When L12 Mn<sub>3</sub>Pt (Pm-3m, No. 221) is calculated with r2SCAN, the lowest optical phonon at the zone centre (negative if imaginary) is 135.8 cm⁻¹.
We ran r2SCAN0+SOC on SrNa<sub>2</sub>SiS<sub>3</sub>Se (Cm, No. 8) and found that its theoretical smallest direct gap is 5.006 eV.
When BeMn2O8 (P-3m1) is calculated with HSE06+D3, the lowest optical phonon at the zone centre (negative if imaginary) is -96.78 cm⁻¹.
We ran HSEsol on TiSnS<sub>3</sub>Se (Pm, No. 6) (8 GPa) and found that its theoretical band gap is 0.00 eV.
When InGa<sub>3</sub>Al<sub>2</sub>As<sub>6</sub> (Pmm2, No. 25) is calculated with HSE06, the theoretical smallest direct gap is 1.409 eV.
We ran PET-OMAD-S+D3(BJ) (machine-learned potential) on Zn2Hg3Te5 (I-4m2) and found that its lowest optical phonon at the zone centre (negative if imaginary) is 10.81 cm⁻¹.
When CrPdNi4 (F-43m) (on the lattice of WPdNi4) is calculated with AM05, the theoretical band gap is 0.00 eV.
When Sr<sub>2</sub>Cu<sub>2</sub>CdO<sub>2</sub>Se<sub>2</sub> (I4/mmm, No. 139) is calculated with r2SCAN, the lowest optical phonon at the zone centre (negative if imaginary) is -26.56 cm⁻¹.
We ran mBJ on h-MgO (P63/mmc) (-1.5% biaxial strain in the (11-20) plane) and found that its theoretical smallest direct gap is 5.856 eV. Measurements on unstrained MgO (magnesia, Fm-3m) find a band gap of 7.8 eV.
When Cd<sub>3</sub>Zn<sub>3</sub>SeTe<sub>5</sub> (P3m1, No. 156) (uniaxial [0001] strain of +1%) is calculated with r2SCAN (remark: without LO-TO splitting), the highest zone-center phonon is 215 cm⁻¹.
When Sr<sub>3</sub>Sc<sub>2</sub>O<sub>6</sub> (I4/mmm, No. 139) (under biaxial strain of +2.4% in the (001) plane, other dimensions fixed) is calculated with PBEsol (remark: doubtful: two programs disagree under PBEsol), the energy relative to the unstrained cell is 14.01 meV/atom.
We ran PBEsol on SrRuFeB<sub>2</sub> (I-4m2, No. 119) (remark: without LO-TO splitting) and found that its highest zone-center phonon is 663 cm⁻¹.
We ran PET-OMAD-S (machine-learned potential) on V<sub>5</sub>RuGa<sub>2</sub> (P-4m2, No. 115) and found that its formation energy is -0.31 eV per atom.
When NaLiIn<sub>2</sub>Te<sub>4</sub> (I-4, No. 82) is calculated with mBEEF, the formation energy is -0.74 eV per atom.
When SrZnC<sub>2</sub>O<sub>6</sub> (R-3, No. 148) (-0.75% equibiaxial strain in (10-10)) is calculated with HSE06, the volume is 11.6 Å³ per atom.
When Sn2GeSiO8 (Cmm2) is calculated with PBEsol, the formation energy is -1.93 eV per atom.
When CSi<sub>3</sub> (P-6m2, No. 187) (+2.25% equibiaxial strain in (0001)) is calculated with GFN1-xTB (tight binding), the volume is 16.9 Å³ per atom.
When Rb<sub>2</sub>NaAuO (P4/mmm, No. 123) is calculated with PBEsol, the bulk modulus is 22 GPa.
When Cd2Be2S3Se (R3m) (-0.5% uniaxial strain along [1-100]) is calculated with r2SCAN, the lowest optical phonon at the zone centre (negative if imaginary) is 31.69 cm⁻¹, the mean electronic relative permittivity is 5.460 and the long-wavelength refractive index (mean over directions) is 2.337.
When Ga3P2Sb (I-4m2) is calculated with PET-MAD-S 1.6+D3(BJ) (machine-learned potential), the mean lattice thermal conductivity at 300 K is 26.96 W/(m K), the lattice thermal conductivity across the c axis at 300 K is 30.61 W/(m K) and the mean lattice thermal conductivity at 300 K with a single isotope of each element is 28.02 W/(m K).
We ran HSE06 on Cs<sub>2</sub>TaSI<sub>5</sub> (I4mm, No. 107) and found that its volume is 44.3 Å³ per atom.
We ran PET-OMat-S (machine-learned potential) on Ti<sub>3</sub>CoRh<sub>2</sub> (P4/mmm, No. 123) and found that its formation energy is -0.63 eV per atom.
When WMoIrRh (Pmmm, No. 47) is calculated with r2SCAN+SOC, the theoretical band gap is 0.00 eV.
We ran PBEsol on cubic Laves phase NbCr<sub>2</sub> (+1.5% equibiaxial strain in (001)) and found that its density of states within about 0.2 eV of the Fermi level is 1.133 states/eV per atom, its energy relative to the unstrained cell is 4.615 meV/atom and its mean in-plane stress, positive in tension is 3.517 GPa.
We ran SevenNet-0 (machine-learned potential) on In<sub>2</sub>Al<sub>3</sub>As<sub>2</sub>Sb<sub>3</sub> (R3m, No. 160) and found that its lowest optical phonon at the zone centre (negative if imaginary) is 28.48 cm⁻¹.
We ran PET-OMat-S (machine-learned potential) on CaPtGa<sub>2</sub>Sn (Fmm2, No. 42) and found that its volume is 22.0 Å³ per atom.
We ran r2SCAN+SOC on Ti2Mo (Fmmm) and found that its theoretical band gap is 0.00 eV.
We ran PBEsol+U on CsRbNa<sub>2</sub>BrCl<sub>3</sub> (Cm, No. 8) and found that its electron effective mass is 0.41 electron masses.
We ran LDA on MoSi2-type Ti<sub>2</sub>Pd (I4/mmm, No. 139) and found that its lowest optical phonon at the zone centre (negative if imaginary) is 162.8 cm⁻¹.
We ran r2SCAN on Ti<sub>2</sub>ZnN MAX phase (uniaxial [1-100] strain of -1.2%) and found that its density of states within about 0.2 eV of the Fermi level is 0.516 states/eV per atom, its energy relative to the unstrained cell is 1.794 meV/atom and its uniaxial stress, positive in tension is -3.433 GPa.
We ran HSE06 on rutile-type ZrO<sub>2</sub> (P4<sub>2</sub>/mnm, No. 136) and found that its lowest optical phonon at the zone centre (negative if imaginary) is 128.9 cm⁻¹.
When Ca<sub>2</sub>MgTe<sub>3</sub> (P-3m1, No. 164) is calculated with LDA, the electron effective mass is 0.36 electron masses.